Computed values

With PBEsol, we obtain for Cd2Zn2S3Se in P3m1, No. 156 a V/N of 22.7 Å³/atom. With PET-MAD-S 1.6 (machine-learned potential), we obtain for magnesium cadmium zinc sulfide (MgCd4ZnS6) in P3m1, No. 156 ((10-10) plane strained biaxially by -1.2%) a V/N of 23.7 Å³/atom. With SevenNet-l3i5 (machine-learned potential), we obtain for antiperovskite Ti3AlN (uniaxial ε_[110] = +3%, ε_⊥ = 0) (remark: without LO-TO splitting) a highest-frequency Γ mode without LO–TO splitting of 467 cm-1. With r²SCAN+D3(BJ), we obtain for lanthanum bismuth aluminum oxide (LaBiAl2O6) in P4_2/mcm, No. 132 a m_h* (harmonic average over directions) of 1.022 mₑ and a relative energy E_rel (reference: I-42m ordering) of 3.481 meV atom⁻¹.